Simulation summary

r²SCAN+rVV10//rev-vdW-DF2 predicts that the reaction Ru(acac)3* → Ru(acac)2* + acac* on Ru(0001) precovered with 3.8 NH per nm² (1.59 nm² cell, acac: acetylacetonate) (remark: the same calculation in rev-vdW-DF2 missed its lab check on clean surfaces' barriers; the barrier may be too high, as the path starts above the reactants' lowest state; any barrier to entering the layer is left out; DFT didn't follow the whole path) has a transition-state energy relative to the gas-phase reactant of -2.16 eV.

optB88-vdW//rev-vdW-DF2 predicts that the reaction Mo((CH3)3CN)2(N(CH3)2)2* → Mo((CH3)3CN)2(CH3NCH2)(N(CH3)2)* + H* on Mo(110) precovered with 1.1 (CH3)3CN per nm² (1.75 nm² of surface per periodic cell) (remark: the same calculation in rev-vdW-DF2 missed its lab check on clean surfaces' barriers) has a transition-state energy relative to the gas-phase reactant of -3.90 eV and a TS energy shift, covered minus clean surface, gas-referenced of 0.30 eV.